Calculated properties

crystal	functional	remark	nearest-neighbor distance from adsorbate Mo to surface Mo [Å]	d_min(C–Mo), adsorbate C to surface Mo [Å]	d_min(H–Mo), adsorbate H to surface Mo [Å]	longest intra-adsorbate Mo-C bond length [Å]	length of the longest C-C bond within the adsorbed species [Å]	length of the C–H bond in the adsorbed state [Å]
MoH2Cp2 adsorbed on Mo(111)	rev-vdW-DF2	some starts fell apart, so it may be short-lived	2.56	2.23	1.96	2.38	1.49	1.15